Calculated properties

r²SCAN predicts that MgPt (space group P4/mmm) has a shear modulus of 67 GPa and a Young's modulus of 172 GPa.

r²SCAN predicts that Mo3Rh4 (space group P21/m) has a shear modulus of 148 GPa and a Young's modulus of 379 GPa.

r²SCAN+rVV10 predicts that NdAgSn (space group P63mc) has a shear modulus of 45 GPa and a Young's modulus of 113 GPa.

r²SCAN+rVV10 gives Ag2CdSnSe2S2 (space group Pc) a shear modulus of 12 GPa and a Young's modulus of 33 GPa.

r²SCAN gives MgHf3N4 (space group I4/mmm) a shear modulus of 189 GPa and a Young's modulus of 455 GPa.

GGA-PBEsol gives Rh2WO6 (space group P42/mnm) a shear modulus of 77 GPa and a Young's modulus of 210 GPa.

GGA-PBEsol gives Y5Ge4 (space group Pnma) a shear modulus of 34 GPa and a Young's modulus of 90 GPa.

r²SCAN+rVV10 predicts that Hf3Sn (space group Cmcm) has a shear modulus of 43 GPa and a Young's modulus of 116 GPa.

r²SCAN predicts that δ-Gd2Si2O7 (space group Pnma) has a shear modulus of 61 GPa and a Young's modulus of 156 GPa.

r²SCAN+rVV10 gives ordered Ta0.5Nb0.5 (space group Cmmm) a shear modulus of 50 GPa and a Young's modulus of 138 GPa.

r²SCAN predicts that Zr4CoPd (space group P4/mcc) has a shear modulus of 22 GPa and a Young's modulus of 61 GPa.

r²SCAN+rVV10 predicts that CdSbP (space group C2) has a shear modulus of 22 GPa and a Young's modulus of 55 GPa.

r²SCAN gives LiLaSe2 (space group P21/c) a shear modulus of 28 GPa and a Young's modulus of 71 GPa.

r²SCAN predicts that KGeAs (space group P63mc) has a shear modulus of 24 GPa and a Young's modulus of 58 GPa.

r²SCAN predicts that K2MgTe2 (space group Ibam) (no spin) has a shear modulus of 7.7 GPa and a Young's modulus of 20.2 GPa.

r²SCAN gives Zr2InN (space group R-3m) a shear modulus of 77 GPa and a Young's modulus of 196 GPa.

r²SCAN+rVV10 predicts that Ti2ON2 (space group Cmc21) has a shear modulus of 30 GPa and a Young's modulus of 80 GPa.

r²SCAN predicts that RbCo3O6 (space group C2/m) has a shear modulus of 34 GPa and a Young's modulus of 89 GPa.

r²SCAN+rVV10 predicts that LaAgZnAs2 (space group P3m1) has a shear modulus of 14 GPa and a Young's modulus of 39 GPa.

r²SCAN gives Nb2GaC MAX phase a shear modulus of 112 GPa and a Young's modulus of 280 GPa.

r²SCAN+rVV10 gives RhGeTe4 (space group P2/m) a shear modulus of 31 GPa and a Young's modulus of 79 GPa.

r²SCAN gives Hf3As (space group C2/c) a shear modulus of 75 GPa and a Young's modulus of 191 GPa.

r²SCAN gives NaTaO3 (space group R3c) a shear modulus of 79 GPa and a Young's modulus of 199 GPa.

r²SCAN gives Ba4CaPdSi8B4O28 (space group Fmm2) a shear modulus of 51 GPa and a Young's modulus of 130 GPa.